DFT results

DFT-HSE06 gives Ag5ZnIn in P4/mmm a mean density of states in a window of roughly ±0.4 eV centred on EF of 0.297 states/eV per atom. DFT-HSE06 gives tetragonal Mg₅Zr₄ in No. 139 a mean density of states in a window of roughly ±0.4 eV centred on EF of 0.552 states/eV per atom, a Voigt–Reuss–Hill shear modulus of 36.85 GPa, a polycrystalline Young's modulus (Hill) of 92.04 GPa, an elastic tensor component C11 of 116.7 GPa, an elastic tensor component C12 of 9.72 GPa and an elastic tensor component C13 of 53.92 GPa.